Relaxed structures from a DFT study of Sb on P's site at the In core of the 30° Shockley partial in InP (F-43m)

They can include metastable forms and reference structures, such as a clean host or a free molecule. Learned potentials proposed many of the starting structures, and made any amorphous part.

The defect in the dipole's cell (In288P287Sb, charge +2), relaxed in r2SCAN:
576
Lattice="22.3452 -20.4671 0.9988 21.172 20.4671 -0.9253 0 0 16.707" pbc="T T T"
P 13.017 9.762 -0.387
P 27.512 9.785 -0.253
In 15.44 10.618 -0.27
In 29.909 10.642 -0.336
In 17.966 3.835 -0.151
P 17.895 6.387 -0.223
P 25.141 6.378 -0.187
In 20.311 7.228 -0.188
In 27.539 7.236 -0.25
P 20.285 9.783 -0.206
In 22.696 10.63 -0.201
P 15.472 13.185 -0.249
P 22.702 13.185 -0.165
In 17.898 14.031 -0.171
In 25.106 14.038 -0.2
P 22.808 2.968 -0.099
In 25.205 3.826 -0.125
P 17.993 16.593 -0.062
P 25.135 16.592 -0.118
In 20.414 17.468 -0.053
In 15.859 0.439 0.037
In 22.943 0.417 0.04
P 13.523 -0.482 0.141
In 20.699 -2.982 0.175
In 13.549 -3.036 0.292
In 27.965 -2.993 0.262
P 30.526 -7.238 0.399
P 32.968 -3.756 0.411
In 11.177 -6.565 0.482
In 32.944 -6.354 0.492
P 11.228 -4.052 0.493
P 8.74 -7.286 0.621
In 6.351 -3.007 0.737
In 35.423 -3.01 0.818
P 6.395 -0.445 0.871
In 4.063 0.469 0.99
P 42.961 -0.439 1.104
P 35.726 -0.445 1.177
In 40.575 0.434 1.173
P 4.41 3.002 1.241
In 6.864 3.83 1.303
P 6.923 6.386 1.421
In 35.993 3.943 1.477
P 35.98 6.472 1.543
P 9.977 -0.639 1.63
In 33.554 0.679 1.578
In 9.363 7.195 1.621
P 11.895 2.916 1.72
P 33.571 3.16 1.695
In 31.146 7.289 1.715
P 31.135 9.829 1.737
In 11.798 10.651 1.671
In 14.306 3.815 1.85
P 14.25 6.371 1.772
P 28.755 6.417 1.842
P 16.658 9.782 1.829
In 26.307 10.635 1.841
In 28.784 3.873 1.89
P 21.522 6.378 1.908
In 16.671 7.222 1.857
In 23.928 7.229 1.898
P 23.903 9.782 1.884
In 19.078 10.626 1.884
P 19.099 13.185 1.918
P 26.307 13.187 1.874
In 21.514 14.04 1.934
P 19.181 2.975 1.958
P 26.414 2.975 1.973
In 21.588 3.825 1.975
P 21.582 16.598 2.029
In 23.991 17.468 1.999
P 24.182 -0.439 2.13
P 31.389 -0.429 2.097
In 12.246 0.406 2.144
In 19.344 0.427 2.139
In 26.574 0.426 2.107
In 21.955 -16.612 2.244
P 16.947 -0.43 2.187
P 19.541 -17.476 2.288
P 22.012 -14.056 2.331
In 24.431 -13.207 2.339
In 21.996 -6.39 2.342
P 21.921 -3.835 2.271
In 17.099 -2.982 2.299
In 24.327 -2.991 2.286
In 17.223 -13.172 2.386
P 17.207 -10.626 2.421
P 24.45 -10.647 2.372
In 19.618 -9.785 2.373
In 26.871 -9.806 2.42
P 19.585 -7.233 2.358
P 26.862 -7.241 2.391
In 14.753 -6.402 2.445
P 14.707 -3.848 2.407
P 29.245 -3.827 2.37
In 31.677 -2.993 2.446
In 29.284 -6.398 2.468
In 9.966 -3.103 2.475
P 31.728 -10.694 2.567
In 12.376 -9.811 2.563
P 12.357 -7.266 2.607
P 34.165 -7.234 2.607
In 7.535 -6.435 2.715
In 36.599 -6.419 2.826
P 7.564 -3.886 2.773
In 7.828 0.428 2.8
P 36.654 -3.843 2.915
In 39.104 -3.012 3.008
P 2.979 -0.44 3.099
P 39.301 -0.446 3.224
In 0.596 0.438 3.158
In 36.945 0.482 3.3
P 8.139 2.927 3.375
P 37.11 3.022 3.556
In 10.597 3.718 3.747
P 10.587 6.303 3.731
In 34.782 7.279 3.657
In 32.323 3.95 3.804
P 32.362 6.475 3.796
In 13.004 7.202 3.839
P 13.01 9.778 3.778
In 29.923 10.664 3.832
In 27.537 7.261 3.929
P 27.521 9.808 3.923
In 15.433 10.63 3.904
P 15.458 13.199 3.927
P 15.53 2.962 3.973
P 29.986 3.012 3.986
In 17.953 3.814 4.033
In 25.198 3.836 4.049
P 17.89 6.371 3.956
P 25.144 6.387 3.987
In 20.307 7.22 3.993
P 20.291 9.777 3.971
In 22.702 10.632 3.977
P 22.721 13.19 4.011
In 17.887 14.037 4.003
In 25.129 14.052 3.977
P 22.806 2.973 4.072
P 17.948 16.6 4.096
P 25.203 16.612 4.056
In 20.374 17.462 4.116
P 20.577 -0.438 4.213
P 27.778 -0.449 4.218
In 15.663 0.419 4.239
In 22.963 0.424 4.199
In 30.134 0.476 4.156
P 23.137 -17.473 4.331
In 25.561 -16.612 4.337
In 20.707 -2.989 4.35
In 18.359 -16.601 4.385
P 25.631 -14.056 4.432
In 20.811 -13.197 4.424
P 23.21 -7.239 4.438
In 18.376 -6.394 4.449
P 18.31 -3.843 4.381
P 25.565 -3.841 4.386
In 27.982 -3.004 4.431
P 13.223 -0.439 4.37
P 18.396 -14.047 4.467
In 28.057 -13.215 4.501
P 28.09 -10.652 4.52
P 20.817 -10.641 4.46
In 16.003 -9.795 4.522
In 23.233 -9.797 4.457
P 15.973 -7.247 4.517
In 25.628 -6.402 4.467
In 13.477 -2.988 4.475
P 13.6 -10.653 4.618
In 30.517 -9.814 4.635
P 30.526 -7.236 4.577
P 32.98 -3.772 4.568
In 11.115 -6.355 4.669
In 32.951 -6.368 4.675
P 11.059 -3.767 4.687
P 8.735 -7.255 4.795
In 6.445 -3 4.904
In 35.427 -3.01 5.007
P 6.742 -0.441 4.994
In 4.3 0.427 5.132
P 42.866 -0.442 5.274
In 40.482 0.436 5.342
P 35.693 -0.439 5.368
P 4.45 2.981 5.407
In 6.89 3.813 5.461
P 6.935 6.375 5.584
In 35.984 3.931 5.679
P 35.975 6.464 5.74
In 9.368 7.195 5.789
In 11.799 10.653 5.847
In 33.529 0.677 5.883
P 11.844 2.881 5.926
P 33.558 3.161 5.892
P 14.237 6.346 5.944
In 31.137 7.296 5.896
P 31.131 9.834 5.907
In 14.278 3.783 6.034
P 28.748 6.419 6.009
In 16.659 7.211 6.03
P 16.654 9.774 5.996
In 26.306 10.629 6.022
P 19.19 2.973 6.134
P 26.398 2.973 6.142
In 28.766 3.876 6.069
P 21.526 6.376 6.087
In 23.932 7.225 6.078
P 23.903 9.778 6.064
In 19.075 10.622 6.054
P 19.1 13.183 6.082
P 26.301 13.179 6.059
In 21.515 14.041 6.101
In 23.997 17.478 6.148
In 21.596 3.823 6.155
P 21.589 16.6 6.176
P 16.97 -0.44 6.286
P 24.146 -0.446 6.305
P 31.353 -0.442 6.274
In 19.361 0.424 6.277
In 26.528 0.422 6.277
In 21.935 -16.611 6.422
P 21.912 -3.841 6.449
P 19.518 -17.478 6.466
P 22.002 -14.056 6.508
In 24.419 -13.201 6.517
P 24.445 -10.644 6.549
P 19.579 -7.236 6.542
In 21.99 -6.396 6.522
P 14.708 -3.858 6.534
P 29.236 -3.833 6.547
In 17.099 -2.99 6.458
In 24.316 -2.997 6.451
In 17.217 -13.176 6.571
P 17.202 -10.629 6.608
In 19.614 -9.789 6.554
In 26.868 -9.808 6.6
P 26.858 -7.245 6.568
In 14.758 -6.41 6.603
In 29.28 -6.404 6.647
In 31.668 -3.004 6.592
In 12.107 0.398 6.565
P 31.731 -10.695 6.74
In 12.374 -9.817 6.698
P 12.36 -7.273 6.695
P 34.164 -7.234 6.792
In 7.529 -6.45 6.905
In 9.931 -3.102 6.916
In 36.594 -6.405 7.01
P 7.534 -3.906 6.997
P 36.64 -3.831 7.113
In 39.093 -3.007 7.188
P 3.001 -0.427 7.179
In 7.686 0.444 7.227
In 0.606 0.438 7.261
P 39.273 -0.445 7.418
In 36.901 0.463 7.544
P 8.094 2.961 7.577
P 9.936 -0.631 7.742
P 37.098 3.011 7.75
In 34.764 7.306 7.845
In 10.564 3.735 7.942
P 10.578 6.312 7.908
P 13.02 9.76 7.939
In 32.322 3.955 8.016
P 32.35 6.487 7.971
In 13.004 7.19 8.009
In 29.909 10.64 8.011
P 15.558 2.97 8.146
P 29.97 3.03 8.146
P 17.896 6.385 8.13
In 27.539 7.234 8.116
P 20.286 9.782 8.148
P 27.512 9.784 8.103
In 15.438 10.626 8.074
P 15.47 13.194 8.093
In 17.968 3.834 8.205
In 25.205 3.822 8.239
P 25.141 6.375 8.168
In 20.313 7.227 8.169
In 22.697 10.629 8.155
P 22.702 13.185 8.188
In 17.899 14.035 8.171
In 25.107 14.038 8.155
P 17.996 16.595 8.241
P 25.135 16.591 8.234
In 30.068 0.497 8.298
P 22.807 2.965 8.256
In 20.414 17.469 8.277
P 20.539 -0.433 8.4
P 27.725 -0.45 8.367
In 15.862 0.438 8.393
In 22.941 0.414 8.388
P 23.142 -17.476 8.492
In 25.568 -16.617 8.494
In 20.697 -2.985 8.529
P 13.525 -0.483 8.495
In 18.34 -16.608 8.569
P 18.392 -14.054 8.647
P 25.633 -14.061 8.597
In 20.805 -13.203 8.605
P 20.815 -10.648 8.637
In 23.229 -9.804 8.636
P 23.206 -7.248 8.615
In 18.364 -6.387 8.628
In 25.621 -6.41 8.644
P 25.534 -3.853 8.552
P 18.293 -3.833 8.561
In 13.55 -3.036 8.647
In 27.936 -3 8.588
In 28.063 -13.231 8.668
P 28.09 -10.664 8.694
In 15.988 -9.785 8.702
P 15.956 -7.233 8.698
P 32.978 -3.762 8.706
P 13.575 -10.614 8.797
In 30.518 -9.824 8.812
P 30.525 -7.245 8.752
In 11.178 -6.566 8.836
P 11.229 -4.053 8.848
In 32.943 -6.355 8.855
P 8.74 -7.287 8.972
In 6.352 -3.008 9.089
In 35.421 -2.931 9.204
P 6.395 -0.446 9.221
In 4.063 0.466 9.337
P 42.946 -0.437 9.43
In 40.554 0.431 9.488
P 35.595 -0.383 9.581
P 4.41 2.999 9.593
In 6.863 3.825 9.656
P 6.922 6.38 9.774
In 35.924 3.911 9.861
P 35.971 6.452 9.906
P 9.977 -0.64 9.985
In 9.361 7.187 9.973
In 11.809 10.62 10.008
P 11.895 2.916 10.072
P 33.524 3.127 10.057
P 14.248 6.373 10.121
In 31.137 7.304 10.075
P 31.131 9.841 10.089
In 14.305 3.817 10.201
P 28.759 6.397 10.196
In 16.669 7.224 10.207
P 16.655 9.784 10.174
P 23.904 9.78 10.24
In 19.075 10.63 10.234
In 26.309 10.633 10.199
P 26.306 13.186 10.229
P 19.185 2.974 10.315
P 26.421 2.969 10.33
In 21.594 3.822 10.335
In 28.806 3.844 10.28
P 21.525 6.376 10.264
In 23.933 7.226 10.257
P 19.096 13.19 10.265
In 21.511 14.044 10.283
In 23.986 17.468 10.347
P 31.225 -0.395 10.358
P 21.575 16.602 10.369
P 16.953 -0.428 10.543
P 24.164 -0.447 10.484
In 12.246 0.406 10.498
In 19.352 0.426 10.496
In 26.552 0.417 10.464
P 19.53 -17.481 10.633
In 21.943 -16.618 10.591
P 21.919 -3.841 10.622
In 24.326 -2.998 10.636
In 31.525 -2.904 10.599
P 22.005 -14.062 10.682
In 17.207 -13.181 10.746
In 24.423 -13.215 10.691
P 24.44 -10.657 10.725
In 19.612 -9.79 10.727
P 26.847 -7.259 10.744
P 19.581 -7.238 10.712
In 21.991 -6.395 10.696
P 29.163 -3.857 10.695
In 17.103 -2.98 10.655
In 33.498 0.656 10.687
P 17.202 -10.633 10.776
In 26.861 -9.82 10.772
In 14.754 -6.4 10.8
In 29.27 -6.421 10.817
P 14.71 -3.846 10.762
In 9.964 -3.103 10.829
P 31.729 -10.704 10.92
In 12.375 -9.808 10.921
P 34.185 -7.278 10.939
P 12.358 -7.263 10.962
In 7.535 -6.437 11.068
P 7.562 -3.887 11.128
In 36.606 -6.411 11.176
P 36.723 -3.843 11.238
In 7.824 0.425 11.154
In 39.159 -3.013 11.333
P 2.974 -0.44 11.443
In 0.588 0.435 11.492
P 39.374 -0.458 11.563
In 37 0.411 11.638
P 8.136 2.923 11.73
P 37.109 2.982 11.899
In 34.776 7.284 12.013
In 10.595 3.715 12.1
P 10.586 6.298 12.085
P 13.009 9.768 12.132
In 32.378 3.994 12.178
P 32.35 6.517 12.156
In 13.004 7.195 12.192
In 29.923 10.665 12.19
P 15.529 2.965 12.327
P 30.037 2.978 12.345
P 17.888 6.374 12.308
P 25.151 6.381 12.344
In 20.305 7.223 12.345
In 27.549 7.248 12.286
P 20.286 9.781 12.324
P 27.524 9.799 12.278
In 15.433 10.621 12.254
In 22.699 10.635 12.33
P 15.466 13.188 12.271
In 25.125 14.054 12.331
P 22.816 2.97 12.432
In 17.953 3.816 12.386
In 25.213 3.827 12.412
P 22.715 13.195 12.363
In 17.891 14.037 12.356
P 17.963 16.598 12.449
P 25.193 16.615 12.41
In 30.116 0.405 12.532
In 20.384 17.46 12.469
P 27.736 -0.451 12.583
P 20.586 -0.437 12.574
In 15.664 0.422 12.593
In 22.976 0.42 12.568
P 23.131 -17.477 12.676
In 18.334 -16.611 12.731
In 25.554 -16.62 12.687
P 25.554 -3.851 12.741
P 18.317 -3.84 12.736
In 20.715 -2.989 12.707
P 13.225 -0.437 12.723
P 18.396 -14.055 12.818
P 25.623 -14.065 12.784
In 20.807 -13.202 12.777
P 20.814 -10.645 12.813
In 23.229 -9.801 12.81
P 23.206 -7.244 12.792
In 18.379 -6.392 12.803
In 25.623 -6.408 12.822
In 13.477 -2.986 12.828
In 27.966 -2.996 12.786
In 28.049 -13.23 12.854
P 28.074 -10.671 12.873
In 16.006 -9.791 12.876
P 30.503 -7.276 12.928
P 15.976 -7.244 12.871
Sb 33.015 -3.711 12.864
P 13.605 -10.647 12.973
In 30.5 -9.844 12.988
In 32.951 -6.502 13.024
In 11.114 -6.353 13.023
P 11.059 -3.765 13.041
P 8.734 -7.253 13.15
In 6.438 -3.001 13.258
P 6.734 -0.442 13.348
In 35.665 -2.923 13.383
In 4.289 0.425 13.484
In 33.601 0.634 13.501
P 42.899 -0.447 13.628
In 40.523 0.434 13.688
P 35.892 -0.415 13.794
P 4.445 2.978 13.76
In 6.886 3.808 13.815
P 6.932 6.37 13.939
In 35.964 3.912 14.007
P 35.986 6.454 14.084
In 9.365 7.188 14.144
P 33.583 3.094 14.226
In 11.805 10.624 14.216
P 11.842 2.881 14.28
P 14.233 6.35 14.304
In 31.137 7.308 14.257
P 31.131 9.845 14.269
In 14.275 3.786 14.389
In 28.808 3.848 14.404
P 21.526 6.377 14.438
P 28.758 6.401 14.368
In 16.657 7.211 14.384
In 23.933 7.226 14.428
P 16.65 9.774 14.352
P 23.902 9.779 14.415
In 19.071 10.624 14.409
In 26.306 10.629 14.372
P 19.097 13.185 14.442
P 26.299 13.18 14.411
P 19.19 2.975 14.487
P 26.424 2.972 14.506
In 21.597 3.824 14.507
In 21.513 14.043 14.458
P 21.581 16.602 14.542
In 23.991 17.478 14.508
P 16.971 -0.438 14.64
P 31.475 -0.338 14.634
In 19.363 0.426 14.632
P 24.166 -0.443 14.68
In 26.554 0.421 14.662
P 19.523 -17.476 14.808
In 21.936 -16.611 14.77
P 21.922 -3.838 14.809
In 17.101 -2.988 14.81
In 24.331 -2.996 14.815
P 22.005 -14.056 14.86
In 17.219 -13.176 14.918
In 24.421 -13.2 14.87
P 24.445 -10.643 14.902
In 19.617 -9.787 14.907
P 19.583 -7.234 14.896
P 26.863 -7.241 14.921
In 21.994 -6.393 14.877
P 14.71 -3.855 14.887
P 29.213 -3.824 14.914
In 12.105 0.399 14.918
P 17.207 -10.628 14.96
In 26.867 -9.804 14.953
P 12.361 -7.269 15.049
In 14.76 -6.407 14.956
In 29.288 -6.394 14.997
P 31.729 -10.704 15.095
In 12.376 -9.812 15.05
In 31.591 -2.866 15.055
P 34.177 -7.273 15.163
In 7.528 -6.45 15.26
P 7.53 -3.905 15.35
In 9.928 -3.102 15.269
In 36.608 -6.438 15.358
P 36.723 -3.873 15.493
P 3.002 -0.427 15.541
In 39.15 -3.01 15.568
In 0.608 0.438 15.627
In 7.681 0.443 15.581
P 39.378 -0.453 15.795
In 37.034 0.491 15.864
P 8.092 2.96 15.932
P 9.933 -0.63 16.094
P 37.133 3.031 16.086
In 34.773 7.309 16.174
In 10.563 3.734 16.298
In 32.362 3.944 16.285
P 10.577 6.312 16.265
P 32.365 6.479 16.323
In 13.002 7.192 16.374
P 15.556 2.971 16.499
P 30.007 3.037 16.522
In 30.168 0.5 16.651
P 23.141 -17.474 16.846
In 25.567 -16.615 16.848
P 20.541 -0.431 16.756
P 27.808 -0.436 16.751
In 18.369 -16.596 16.917
P 18.295 -3.831 16.914
P 25.556 -3.839 16.924
P 25.634 -14.059 16.951
P 18.406 -14.044 16.996
In 20.817 -13.194 16.957
In 28.063 -13.228 17.021
P 28.091 -10.66 17.047
P 20.823 -10.64 16.991
In 23.237 -9.795 16.99
P 23.216 -7.238 16.969
In 18.366 -6.385 16.981
In 25.633 -6.399 16.997
P 13.579 -10.612 17.147
In 15.992 -9.782 17.051
P 15.958 -7.231 17.051
In 30.518 -9.819 17.162
